Computed values

According to HSE06 on r²SCAN geometries, an O atom (bonded to 3 In and 1 Zn; 3.02 Å from the defect) at interstitial H (charge -1; as a hydroxyl; nearest metals In at 2.6 Å, In at 2.7 Å, In at 2.7 Å, In at 2.8 Å and In at 2.9 Å) in amorphous 10:1:1 indium-gallium-zinc oxide (remark: such values missed their lab check; a learned potential made the glass; it may ionize in a larger cell; metals trap two of the electrons, and in HSE06 such forms are almost never as stable as charge +1) has a ¹⁷O quadrupolar coupling constant C_Q of -3.02 MHz.
According to HSE06 on r²SCAN geometries, an O atom (bonded to 2 In, 1 Ga and 1 Zn; 3.59 Å from the defect) at interstitial H (charge +1; as a hydroxyl; nearest metals In at 2.6 Å, In at 2.7 Å, In at 2.8 Å, Ga at 2.8 Å and In at 3.0 Å) in amorphous 3:1:1 indium-gallium-zinc oxide (remark: such values missed their lab check; a learned potential made the glass) has a ¹⁷O quadrupolar coupling constant C_Q of 1.86 MHz.
At the r²SCAN level, an O atom (bonded to 2 Ga and 1 Zn; 3.22 Å from the defect) at an O vacancy (charge +2; the missing O was bonded to 1 In and 2 Ga; nearest metals Ga at 2.3 Å, In at 2.3 Å, Ga at 2.8 Å, Ga at 3.2 Å and Ga at 3.2 Å) in amorphous 1:3:2 indium-gallium-zinc oxide (remark: such values missed their lab check; a learned potential made the glass; the sign means little, as η is near 1) shows a ¹⁷O quadrupolar coupling constant C_Q of 3.96 MHz and a η (EFG) of 0.93.
At the r²SCAN level, an O atom (bonded to 1 In and 3 Zn at 1.97 to 2.21 Å) in amorphous InZnO_x (In/Zn = 1/1) (quenched sample no. 3, free of defects) (remark: such values missed their lab check; a learned potential made the glass) shows a ¹⁷O quadrupolar coupling constant C_Q of -1.70 MHz and a η (EFG) of 0.78.
At the r²SCAN level, an O atom (bonded to 2 In and 1 Ga; 3.61 Å from the defect) at an O vacancy holding one H (charge +1; as H on metal; the missing O was bonded to 2 In and 2 Zn; nearest metals Zn at 1.8 Å, In at 2.1 Å, In at 2.5 Å, Zn at 2.6 Å and In at 3.1 Å) in amorphous 3:1:2 indium-gallium-zinc oxide (remark: such values missed their lab check; a learned potential made the glass) shows a ¹⁷O quadrupolar coupling constant C_Q of 4.63 MHz and a η (EFG) of 0.73.
At the r²SCAN level, an O atom (bonded to 2 In and 1 Ga; 3.93 Å from the defect) at interstitial H (charge -1; as H on metal; nearest metals Zn at 1.7 Å, In at 1.9 Å, Zn at 2.6 Å, Ga at 2.8 Å and Ga at 3.0 Å) in amorphous InGaZnO4 quenched at 270 K/ps (remark: such values missed their lab check; a learned potential made the glass; usually not the lowest form at this charge) shows a ¹⁷O quadrupolar coupling constant C_Q of 5.66 MHz and a η (EFG) of 0.29.
According to HSE06 on r²SCAN geometries, an O atom (bonded to 1 Ga and 3 Zn; 2.70 Å from the defect) at an O vacancy (charge 0; the missing O was bonded to 1 In and 2 Ga; nearest metals Ga at 1.6 Å, Ga at 1.6 Å, In at 2.7 Å, Ga at 3.2 Å and Zn at 3.3 Å) in amorphous In-Ga-Zn oxide (In:Ga:Zn = 2:1:2) (remark: such values missed their lab check; a learned potential made the glass; the sign means little, as η is near 1) has a ¹⁷O quadrupolar coupling constant C_Q of -1.80 MHz.
According to HSE06 on r²SCAN geometries, an O atom (bonded to 4 In; 3.19 Å from the defect) at an O vacancy holding one H (charge -1; as H on metal; the missing O was bonded to 1 In and 2 Ga; nearest metals Ga at 1.8 Å, In at 2.0 Å, Ga at 2.7 Å, Ga at 3.0 Å and Ga at 3.5 Å) in amorphous InGaO_x (In/Ga = 3/1) (remark: such values missed their lab check; a learned potential made the glass; it may ionize in a larger cell; metals trap two of the electrons, and in HSE06 such forms are almost never as stable as charge +1) has a ¹⁷O quadrupolar coupling constant C_Q of -3.38 MHz.
According to r²SCAN, an O atom (bonded to 4 In; 3.85 Å from the defect) at interstitial H (charge -1; as a hydroxyl; nearest metals In at 2.5 Å, In at 2.5 Å, In at 2.6 Å, In at 2.8 Å and In at 2.8 Å) in amorphous In2O3 (a-In2O3) (remark: such values missed their lab check; a learned potential made the glass; it may ionize in a larger cell; metals trap two of the electrons, and in HSE06 such forms are almost never as stable as charge +1; includes a lasting rearrangement of the glass) has a ¹⁷O quadrupolar coupling constant C_Q of 2.66 MHz and a η (EFG) of 0.79.
At the r²SCAN level, an O atom (bonded to 2 Ga and 1 Zn at 1.81 to 2.07 Å) in amorphous Ga-Zn oxide (Ga:Zn = 5:1) (defect-free, quenched sample 2) (remark: such values missed their lab check; a learned potential made the glass) shows a ¹⁷O quadrupolar coupling constant C_Q of -4.27 MHz and a η (EFG) of 0.80.
According to HSE06 on r²SCAN geometries, an O atom (bonded to 1 In and 2 Ga; 3.52 Å from the defect) at interstitial H (charge +1; as a hydroxyl; nearest metals Ga at 2.5 Å, Ga at 2.6 Å, Ga at 2.6 Å, In at 2.8 Å and In at 2.9 Å) in amorphous In-Ga oxide (In:Ga = 2:1) (remark: such values missed their lab check; a learned potential made the glass; the sign means little, as η is near 1) has a ¹⁷O quadrupolar coupling constant C_Q of 4.71 MHz.
At the LAK on r²SCAN geometries level, an O atom (bonded to 2 In and 2 Zn; 2.72 Å from the defect) at interstitial H (charge +1; as a hydroxyl; nearest metals Zn at 2.3 Å, Zn at 2.4 Å, Zn at 2.4 Å, In at 2.5 Å and Ga at 3.0 Å) in amorphous 4:2:3 indium-gallium-zinc oxide (remark: such values missed their lab check; a learned potential made the glass; the sign means little, as η is near 1) shows a ¹⁷O quadrupolar coupling constant C_Q of -1.65 MHz.
At the r²SCAN level, an O atom (bonded to 1 In and 3 Zn at 1.88 to 2.25 Å) in amorphous InZnO_x (In/Zn = 2/1) (quenched sample no. 2, free of defects) (remark: such values missed their lab check; a learned potential made the glass) shows a ¹⁷O quadrupolar coupling constant C_Q of 2.24 MHz and a η (EFG) of 0.65.
According to r²SCAN, an O atom (bonded to 1 In and 2 Ga at 1.83 to 2.27 Å) in amorphous 2:2:1 indium-gallium-zinc oxide (quenched sample no. 8, free of defects) (remark: such values missed their lab check; a learned potential made the glass) has a ¹⁷O quadrupolar coupling constant C_Q of 4.78 MHz and a η (EFG) of 0.42.
According to LAK on r²SCAN geometries, an O atom (bonded to 1 In and 4 Zn; 3.04 Å from the defect) at an O vacancy (charge +2; the missing O was bonded to 1 In and 3 Zn; nearest metals Zn at 2.0 Å, Zn at 2.3 Å, In at 2.6 Å, Zn at 2.7 Å and Zn at 3.3 Å) in amorphous InZnO_x (In/Zn = 1/3) (remark: such values missed their lab check; a learned potential made the glass) has a ¹⁷O quadrupolar coupling constant C_Q of 1.07 MHz.
At the LAK on r²SCAN geometries level, an O atom (bonded to 1 In, 1 Ga and 2 Zn; 3.13 Å from the defect) at an O vacancy (charge +2; the missing O was bonded to 1 In, 1 Ga and 1 Zn; nearest metals Ga at 2.3 Å, Zn at 2.4 Å, In at 2.5 Å, Ga at 2.7 Å and Zn at 3.2 Å) in amorphous In-Ga-Zn oxide (In:Ga:Zn = 1:3:6) (remark: such values missed their lab check; a learned potential made the glass) shows a ¹⁷O quadrupolar coupling constant C_Q of -3.43 MHz.
At the LAK on r²SCAN geometries level, an O atom (bonded to 3 In; 3.01 Å from the defect) at an O vacancy (charge 0; the missing O was bonded to 2 In and 1 Ga; nearest metals In at 1.7 Å, In at 1.8 Å, Ga at 2.4 Å, In at 3.0 Å and Ga at 3.4 Å) in amorphous 3:2:1 indium-gallium-zinc oxide (remark: such values missed their lab check; a learned potential made the glass) shows a ¹⁷O quadrupolar coupling constant C_Q of -3.56 MHz.
At the HSE06 on r²SCAN geometries level, an O atom (bonded to 2 In and 2 Zn; to 1 In and 2 Zn without the defect; 3.56 Å from the defect) at an O vacancy holding one H (charge -1; as H on metal; the missing O was bonded to 1 In, 1 Ga and 2 Zn; nearest metals Zn at 2.0 Å, Ga at 2.0 Å, In at 2.1 Å, Zn at 2.3 Å and Zn at 3.4 Å) in amorphous In-Ga-Zn oxide (In:Ga:Zn = 1:1:2) (remark: such values missed their lab check; a learned potential made the glass; it may ionize in a larger cell; metals trap two of the electrons, and in HSE06 such forms are almost never as stable as charge +1) shows a ¹⁷O quadrupolar coupling constant C_Q of 2.41 MHz.
At the LAK on r²SCAN geometries level, an O atom (bonded to 2 In and 1 Ga at 1.90 to 2.16 Å) in amorphous 5:1:6 indium-gallium-zinc oxide (quenched sample no. 4, free of defects) (remark: such values missed their lab check; a learned potential made the glass) shows a ¹⁷O quadrupolar coupling constant C_Q of 3.64 MHz.
At the r²SCAN level, an O atom (bonded to 1 In and 3 Zn; 3.05 Å from the defect) at interstitial H (charge +1; as a hydroxyl; nearest metals Zn at 2.5 Å, Zn at 2.5 Å, In at 2.7 Å, In at 2.9 Å and Zn at 3.1 Å) in amorphous In-Zn oxide (In:Zn = 1:2) (remark: such values missed their lab check; a learned potential made the glass; includes a lasting rearrangement of the glass) shows a ¹⁷O quadrupolar coupling constant C_Q of -2.55 MHz and a η (EFG) of 0.59.
According to LAK on r²SCAN geometries, an O atom (bonded to 3 Ga; 3.75 Å from the defect) at interstitial H (charge -1; as a hydroxyl; nearest metals Ga at 2.4 Å, Ga at 2.5 Å, Ga at 2.5 Å, Ga at 2.8 Å and In at 2.9 Å) in amorphous InGaO_x (In/Ga = 1/1) (remark: such values missed their lab check; a learned potential made the glass; it may ionize in a larger cell; metals trap two of the electrons, and in HSE06 such forms are almost never as stable as charge +1; includes a lasting rearrangement of the glass) has a ¹⁷O quadrupolar coupling constant C_Q of 4.31 MHz.
At the HSE06 on r²SCAN geometries level, an O atom (bonded to 2 In and 1 Ga; 2.70 Å from the defect) at interstitial H (charge -1; as a hydroxyl; nearest metals In at 2.4 Å, In at 2.7 Å, In at 2.7 Å, In at 2.8 Å and In at 3.0 Å) in amorphous InGaO_x (In/Ga = 1/2) (remark: such values missed their lab check; a learned potential made the glass; it may ionize in a larger cell; metals trap two of the electrons, and in HSE06 such forms are almost never as stable as charge +1; includes a lasting rearrangement of the glass) shows a ¹⁷O quadrupolar coupling constant C_Q of 5.44 MHz.
According to HSE06 on r²SCAN geometries, an O atom (bonded to 2 Ga and 1 Zn at 1.87 to 2.08 Å) (the lower in coupling of 2 such) in amorphous Ga-Zn oxide (Ga:Zn = 2:1) (defect-free, quenched sample 1) (remark: such values missed their lab check; a learned potential made the glass) has a ¹⁷O quadrupolar coupling constant C_Q of 3.80 MHz.
According to r²SCAN, an O atom (bonded to 2 In and 2 Ga at 1.86 to 2.41 Å) in amorphous In-Ga-Zn oxide (In:Ga:Zn = 1:2:1) (defect-free, quenched sample 2) (remark: such values missed their lab check; a learned potential made the glass) has a ¹⁷O quadrupolar coupling constant C_Q of -1.56 MHz and a η (EFG) of 0.67.